First-principles data

PBEsol on HSE06 geometries predicts that Li on Ga's site next to interstitial Li in β-Ga2O3 (C2/m) (charge 0, spin 1/2, on the Ga site with 4 O at a mean 1.84 Å, about C1 symmetry, nucleus: Ga with 4 O at 1.82 to 1.87 Å, 3.26 Å from the atom with the most spin) (remark: a lower, rearranged state exists) has an atomic spin population (Voronoi partitioning) of -0.001 electrons.
RPBE//rev-vdW-DF2 gives decomposition of SiH$_3$N(CH$_3$)$_2$* to N(CH$_3$)$_2$* + SiH$_3$* on t-WSi$_2$(112) with Si termination and a precoverage of 9.6 CO/nm² (supercell area of 1.24 nm²) (remark: the layer has a lower arrangement that the search missed; the surface itself rearranges; counts from the reactant's rearranged layer; the top may be too high, as its layer is in a higher form than the reactant's; the search may have missed a lower arrangement of the layer; may include a further rebuilding of the surface; the layer is metastable) an apparent activation energy relative to the gas-phase reactant of 1.91 eV.
r2SCAN ΔSCF on HSE06 geometries predicts that an Al atom (bonded to 3 O at 1.79 to 1.81 Å and 1 Al at 2.46 Å; 1.6 Å from the defect's centre; 6.9 Å into the amorphous Al2O3 from the other interface) at an O vacancy (charge 0; 6.7 Å into the amorphous Al2O3 from the interface) in a stack of Al$_2$O$_3$ film on the Si(001) substrate (remark: atoms' shifts narrowly missed their lab check; one small model of the interface; includes a wider rearrangement of the stack; the frozen core made Al's shifts 12% off in test molecules) has an aluminum 2p binding energy minus its average over the interior of the amorphous Al$_2$O$_3$ lacking the defect of -1.36 eV.
harmonic transition-state theory on r2SCAN+rVV10//rev-vdW-DF2 predicts that the reaction Ta(NH2)Cp2* → Ta(NH2)(Cp)* + (Cp)* on N-terminated ε-TaN(10-11) (remark: the same calculation in rev-vdW-DF2 missed its lab check on barriers) has a lg(k$_{fwd}$/s⁻¹) at 200 °C of 11.2, a lg(k$_{fwd}$/s⁻¹) at 300 °C of 11.6, a lg(k$_{fwd}$/s⁻¹) at 400 °C of 11.8 and a base-10 logarithm of the per-site reverse rate constant in s⁻¹ at 300 °C and unit coverages of 0.9.